DFT results

compound, system, theory, remark, EIS relative to neutral dangling bond + H2(g) + hole at 4H-SiC VBM [eV], ETS relative to neutral dangling bond + H2(g) + hole at 4H-SiC VBM [eV], "relative energy of the final state (reference: neutral DB, H2 gas molecule, hole at EV of 4H-SiC) [eV]"
"threefold-coordinated Si atom with one dangling bond and three C neighbours, near the interface between SiO2 and 4H-SiC(11-20)", "0.8 Å into the 4H-SiC from interface 1, total charge +1, reaction: Si-H + H in a bond of the channel → bare Si + H2", DFT-r2SCAN, one path at one site in one model; the bonds that change differ from those named; the H2 is bound to the site; may include a change elsewhere in the stack; the same calculation in HSE06 missed its lab check, -1.62, -0.56, -1.34